Q: What does harmonic transition-state theory on optB88-vdW//rev-vdW-DF2 give for decomposition of adsorbed CCHCHCHCCC to adsorbed CCHCHCHC and adsorbed C2 on Al/Ru-terminated RuAl(110) (remark: the same calculation in rev-vdW-DF2 missed its lab check on barriers)?
A: The log10 k_fwd (s⁻¹) at 200 °C is 5.9, the log10 k_fwd (s⁻¹) at 300 °C is 7.1, the log10 k_fwd (s⁻¹) at 400 °C is 8.0 and the log10 of the reverse rate coefficient in s⁻¹ per surface site at 300 °C, for unit coverages of the reacting species is 4.6.

Task: estimate the DD-PBE0 on HSE06 geometries result for substitutional scandium (Sc_C) in diamond (C) (charge 0, spin 1/2, about Cs symmetry, nucleus: C with 4 C at 1.51 to 1.55 Å, 2.2 Å from the atom with the most spin, mean of 2 alike).
Answer: carbon-13 contact hyperfine coupling 11.6 MHz, axial component b of the carbon-13 hyperfine tensor (A∥ = a + 2b) 2.20 MHz and atomic spin population (Voronoi partitioning) 0.015 electrons

Task: estimate the HSE06 result for a nitrogen–zirconium defect pair (N_O–Zr_Al) in alpha-Al2O3 (charge +1, spin 1/2, about C1 symmetry, nucleus: O with 3 Al at 1.85 to 2.01 Å and 1 Zr at 1.97 Å, 4.07 Å from the atom with the most spin).
Answer: p-orbital spin population in the atom's PAW sphere 0.014 electrons

Task: estimate the LAK on r2SCAN geometries result for cubic diamond (Fd-3m) with 0.781% substitution of C by B (dopant density 1.4×10²¹ cm⁻³) (periodic array of neutral dopants, at the undoped r2SCAN lattice, no spin-orbit coupling) (remark: not checked against measurements).
Answer: number of free holes per dopant atom 1

Q: What does r2SCAN on r2SCAN+rVV10 geometries give for a surface W atom (bonded to 10 W, and to Si of the adsorbate; level with the adsorbate-free surface's top heavy atom) beside reacted Si(nPr)(OMe)3 (split into C5H13O2Si (on W) and CH3O (on W)) on bare W(110) (coverage 0.67 per nm²) (remark: other products may be lower)?
A: The initial-state Bader charge of W (no core hole) is -0.02 e and the Bader atomic charge q(W) in the core-hole final state, hole charge counted is -0.68 e.

Q: What does PBEsol on HSE06 geometries give for a zinc–fluorine defect pair (Zn_In–F_i) in bixbyite In2O3 (Ia-3, #206) (charge -1, spin 1/2, on the In site with 6 O at a mean 2.18 Å, about C1 symmetry, nucleus: In with 6 O at 2.15 to 2.24 Å, 4.51 Å from the atom with the most spin)?
A: The ¹¹⁵In nuclear quadrupole coupling constant is -106 MHz and the atomic spin population (Voronoi partitioning) is 0.002 electrons.

Task: estimate the r2SCAN+rVV10 result for the Co monomer on Al(111) with a quarter of the first-layer atoms replaced by Ti (remark: not checked against measurements; the adatom is metastable, as it's lower once it enters or rearranges the surface; functionals disagree on its spin; the added element's arrangement is assumed).
Answer: E_d (hopping, easiest direction) 0.238 eV

Task: estimate the r2SCAN+rVV10 result for tricarbonyl(1,3-cyclohexadiene)ruthenium adsorbed on Mo(110), with half a layer of O in threefold hollows (2×1) (coverage 0.89 per nm², intact) (remark: a bond of the surface opens).
Answer: substrate deformation energy E_def,sub 0.82 eV, E_def(adsorbate) 3.82 eV and interaction term of the adsorption energy, with adsorbate and surface in their deformed geometries -6.95 eV

Task: estimate the PBEsol on rescaled r2SCAN geometries result for an added argon atom in amorphous Ti35Si22N43 (mean over cells, most stable site half filled in equilibrium with ideal Ar gas) (remark: not checked against measurements; a most stable site has a host atom moved to another place, and a lower one may have been missed; a learned potential made the glass).
Answer: log₁₀[p_gas(25 °C)/bar] 38.2, log₁₀[p_gas(100 °C)/bar] 31.8 and log₁₀[p_gas(400 °C)/bar] 20.5

Q: What does r2SCAN give for Tc on Si's site in β-Si3N4 (P63/m) (net spin 3 μB at charge -4 and 2 μB at charge -5) (remark: one charge is never the lowest (negative U); an unsure charge correction; this method missed its lab check)?
A: The (5-/4-) CTL above the VBM is 4.03 eV and the (5-/4-) CTL below the CBM is 0.96 eV.

Task: estimate the rev-vdW-DF2 result for the band of the bend of OH bonded to Hf (mixed with the bend of OH bonded to Hf and Si; one mode per cell) at the reacting site after the step Hf-O-H* + SiCl4 → Hf-O-SiCl3* + HCl (earlier: HfCl4 binds at O-H and loses Cl as HCl, then H2O replaces the grafted group's Cl with OH, releasing HCl (three times)) on low-cristobalite SiO2(101) (single-silanol coverage: 4.9 nm⁻²) (1.6 nm² cell) (remark: not checked against measurements; the product may have lower forms; less sure, as it couples to atoms that were held).
Answer: I_IR per cell (E ⊥ surface) 7.7 km/mol

Q: What does r2SCAN ΔSCF on HSE06 geometries give for an O atom (bonded to 2 Si at 1.60 to 1.64 Å with an angle of 118°; 1.5 Å into the amorphous SiO2 from the interface) in a stack of amorphous SiO2 on β-Ga2O3(001) (remark: atoms' shifts narrowly missed their lab check; one small model of the interface; includes this model's interface dipole)?
A: The O 1s CLS vs. the average BE in the β-Ga2O3 interior is 0.86 eV.

Q: What does HISS + one-dimensional multiphonon theory with HSE06 coupling give for a strontium dopant on an aluminum site (Sr_Al) in wurtzite AlN (P6_3mc, #186) (net spin 1 μB at charge 0 and 0 μB at charge -1) (remark: from an extrapolated curve; depends on where the coupling is taken; such values missed their lab check badly, and real capture can be far faster)?
A: The hole capture cross-section σ_p at 300 K via direct multiphonon emission, defect charge q = -1 before capture is 2.2e-15 cm².

Task: estimate the rev-vdW-DF2 result for SiH3SiH2 adsorbed on Ni/Si-terminated NiSi(111) precovered with 7.8 Ni per nm² (1.16 nm² cell) (remark: an adsorbate has partly split; an adsorbed state may be short-lived).
Answer: adsorbate net charge from Bader charge analysis 0.23 e, work function shift upon adsorption 0.02 eV and maximum harmonic vibrational wavenumber of the adsorbate 2137 cm-1

Task: estimate the DD-PBE0 on r2SCAN geometries result for Co_i in amorphous Ta3N5 (mean over cells' lowest sites) (remark: not checked against measurements; a learned potential made the glass).
Answer: (+/2+) CTL above the VBM 1.50 eV

Q: What does binary-encounter-Bethe (BEB) theory on Hartree-Fock orbitals with an ωB97M-V threshold give for gaseous Mo(vtms)(CO)5 (name: pentacarbonyl(vinyltrimethylsilane)molybdenum) (remark: not checked against measurements)?
A: The maximum total electron-impact ionization cross section is 33.6 Å² and the E(σ_max) for electron-impact ionization is 82 eV.

Task: estimate the ωB97X-D3(BJ) result for gaseous Al(PH2)F2.
Answer: dipole moment μ 1.62 D

Q: What does HSE06 ΔSCF give for an N atom (bonded to 3 Ga at 1.85 to 1.86 Å; 0.0 Å from the defect's centre; 1.1 Å into the GaN from the interface at the N face (000-1) of GaN) at an N dangling bond (backed by three Ga) (charge -1; 1.1 Å into the GaN from the interface at the N face (000-1) of GaN) in a stack of Al2SiO5/GaN(0001) (remark: atoms' shifts narrowly missed their lab check; one small model of the interface)?
A: The N 1s BE shift (reference: mean line position inside defect-free GaN) is -1.73 eV.

Q: What does ωB97M-V/C-PCM//B3LYP-D4 give for HF2⁻-mediated Zr–O bond cleavage in the Zr(OSiH3)2(OH)-OSiH3 cluster model of zirconium silicate in aqueous solution (3 further explicit waters, etchant at 1 mol/L, a path on which the metal first binds the new group) (remark: this method missed its lab check; includes the metal's uptake of water; the metal may hold too few waters; forms with a further bridge, which can be much lower, were left out)?
A: The ΔG_RC relative to isolated reactants (T = 25 °C) is -46.8 kJ mol⁻¹, the free energy ΔG at 25 °C of the first activated complex, in which Zr-F forms as Zr-O breaks, taking the separated reactants as zero is -9.3 kJ mol⁻¹, the ΔG(INT1) at 25 °C relative to separated reactants (scissile bond intact, incoming non-water ligand coordinated to the metal) is -92.3 kJ mol⁻¹, the ΔG(TS2) relative to separated reactants at 25 °C, Zr–F forms and Zr–O breaks is -56.0 kJ mol⁻¹, the free energy of intermediate 2, with the bond unbroken and a new non-aqua ligand on the metal centre, relative to the isolated reactants at 25 °C is -125.3 kJ mol⁻¹ and the ΔG(TS3, H transfer) vs. separated reactants at 25 °C is -88.3 kJ mol⁻¹.

Q: What does DD-r2SCAN give for a tin–vacancy defect pair (Sn_In–V_In) in zincblende InP (in its lowest form at each charge)?
A: The (2-/-) CTL above the VBM is 0.75 eV, the ∂(ε(-1/-2) − E_VBM)/∂P is -30 meV/GPa and the pressure coefficient of the energy separation from the (-1/-2) level up to the CBM is 118 meV/GPa.

Q: What does transition-state theory with Eckart tunneling on r2SCAN-D4//ωB97X-D3(BJ) give for the homogeneous gas-phase protolytic reaction between BBr3 and H2O2 producing BBr2OOH and HBr (remark: the same calculation in ωB97M-V missed its lab check on rates)?
A: The log10 k at 100 °C (high-pressure limit, k in cm³ molecule⁻¹ s⁻¹) is -16.7, the log10 k at 200 °C (high-pressure limit, k in cm³ molecule⁻¹ s⁻¹) is -16.2, the log10 k at 300 °C (high-pressure limit, k in cm³ molecule⁻¹ s⁻¹) is -15.8 and the log10 k at 400 °C (high-pressure limit, k in cm³ molecule⁻¹ s⁻¹) is -15.4.

Q: What does RPBE//rev-vdW-DF2 give for the reaction Al(C2H5)* → Al* + C2H5* on Al/Cu-terminated η2-CuAl(001) (axes b < c < a)?
A: The activation energy from the adsorbed reactant is 0.64 eV.

Q: What does ωB97M-V//ωB97X-D3(BJ) give for the gas-phase ligand exchange MoO2(acac)2 + Al(CH3)2Cl → MoO2(acac)Cl + Al(acac)(CH3)2 (acac: acetylacetonate) (remark: not checked against measurements)?
A: The enthalpy of the singlet transition state relative to the separated reactants at 298 K is -68.0 kJ mol⁻¹.

Task: estimate the r2SCAN result for an O atom (bonded to 2 In and 1 Ga; 2.92 Å from the defect) at an O vacancy holding one H (charge -1; as H on metal; the missing O was bonded to 1 In, 2 Ga and 1 Zn; nearest metals In at 1.6 Å, Ga at 2.0 Å, Ga at 2.1 Å, Zn at 2.7 Å and Ga at 3.5 Å) in amorphous oxide with a metal composition of In:Ga:Zn = 2:3:1 (remark: such values missed their lab check; a learned potential made the glass; it may ionize in a larger cell; metals trap two of the electrons, and in HSE06 such forms are almost never as stable as charge +1; the sign means little, as η is near 1).
Answer: ¹⁷O quadrupolar coupling constant C_Q 4.30 MHz and EFG tensor asymmetry 0.96

Task: estimate the r2SCAN result for cleavage along a (100) plane doped with C at N sites in TiN (Fm-3m, #225) (2.79 C per nm² or 1 per 4 primitive cells of the plane, neutral cell, cut between atomic planes 2.12 Å apart, with Ti and N outermost on both sides) (remark: not checked against measurements).
Answer: change in rigid work of separation per C atom relative to the pure crystal 0.26 eV, peak tensile stress in unrelaxed cleavage 32.6 GPa and relative change in cohesive strength (peak traction) vs. the pure crystal 1.6 %

Q: What does r2SCAN on r2SCAN+rVV10 geometries give for a surface Hf atom (bonded to 6 O and H; 2.0 Å below the adsorbate-free surface's top heavy atom) beside the adsorbed product of the step O-H* + SiH3(NiPr2) → O-SiH3* + HNiPr2 on hydroxylated monoclinic HfO2(-111) slab carrying 2.3 terminal OH groups, 2.3 bridging OH groups and 2.3 H2O molecules per square nanometer of surface (coverage 0.76 per nm²) (remark: the product may have lower forms)?
A: The initial-state Bader charge of Hf (no core hole) is 2.64 e and the Bader atomic charge q(Hf) in the core-hole final state, hole charge counted is 2.77 e.

Q: What does PBEsol on HSE06 geometries give for a cadmium–cadmium defect pair (Cd_Ga–Cd_Ga) in α-GaN (charge +1, spin 3/2, about C1 symmetry, nucleus: Cd with 4 N at 2.11 to 2.19 Å, part of the defect, 2.14 Å from the atom with the most spin)?
A: The atomic spin population (Voronoi partitioning) is 0.069 electrons.

Task: estimate the LC-ωPBE-D3(BJ)/SMD//B3LYP-D4 with no outer waters result for the aqueous conversion of [Co(NO3)2(H2O)4]⁺ (octahedral, singlet, ligand bound by 2 O) to [Co(NO3)2(H2O)3]⁺ (pentagonal bipyramidal, quintet, ligand bound by 4 O) (balanced by liquid water; ligand, in any protonation state: nitrate) (remark: not checked against measurements).
Answer: ΔG° at 25 °C 19.5 kJ mol⁻¹

Q: What does LAK on r2SCAN geometries give for an O atom (bonded to 2 Ga and 1 Zn; 3.00 Å from the defect) at an O vacancy (charge 0; the missing O was bonded to 1 In, 1 Ga and 2 Zn; nearest metals In at 1.7 Å, Zn at 1.9 Å, Zn at 2.2 Å, Ga at 2.6 Å and In at 3.6 Å) in amorphous oxide with a metal composition of In:Ga:Zn = 3:2:1 (remark: such values missed their lab check; a learned potential made the glass; includes a lasting rearrangement of the glass)?
A: The ¹⁷O quadrupolar coupling constant C_Q is 5.55 MHz.

Q: What does DD-r2SCAN give for a magnesium–nitrogen defect pair (Mg_Zr–N_O) in m-ZrO2 (in its lowest form at each charge) (remark: the supercell may bias an open shell's anisotropy; not checked against measurements)?
A: The gradient of formation energy against tensile biaxial strain, (001) plane, charge +2, p-type limit (E_F at VBM) is -81 meV/% and the strain sensitivity of the charged-state formation energy at the VBM, q = +2, uniaxial tensile stress along [100], signed per unit tensile strain is -11 meV/%.

Q: What does r2SCAN give for a Zn atom (bonded to 4 O; 3.19 Å from the defect) at an O vacancy holding two H (charge 0; as two H on metals; the missing O was bonded to 1 Ga and 3 Zn; nearest metals Ga at 1.8 Å, Zn at 2.0 Å, Zn at 2.7 Å, Zn at 2.8 Å and Zn at 3.1 Å) in amorphous Ga-Zn oxide (Ga:Zn = 1:5) (remark: not checked against measurements; a learned potential made the glass; with the core hole its sign may differ)?
A: The Zn 1s binding energy shift without final-state effects, relative to the Zn average in the defect-free film is -0.13 eV and the Zn 1s binding energy shift without final-state effects, relative to the same atom in the absence of the defect is 0.02 eV.

Task: estimate the PBEsol on rescaled r2SCAN geometries result for a substrate-free layer, 3.12 nm thick, parallel to the (111) plane of AuAl2 (Fm-3m, #225) (27 atomic layers, both faces Al-terminated and cut 0.87 Å above the next Au layer) (remark: this method missed its lab check on elements' work functions).
Answer: work function 4.42 eV